Simulation summary

HSE06 predicts that neutral Nᵢ in hexagonal Ti₅In₃ (No. 193) (32-atom supercell) has a density of states within about 0.4 eV of the Fermi level of 0.728 states/eV per atom.
PBEsol predicts that orthorhombic HfCoAl₂ (No. 63) has a bulk modulus of 146 GPa.
r²SCAN predicts that a (110) thin film of BaInTaO₅ (thickness: approx. 11 Å, indexing: ordered cell) has an electron affinity of 2.48 eV.
r2SCAN+D3(BJ) gives monoclinic LiH₄AsCO₃ (No. 14) a formation energy of -1.01 eV per atom.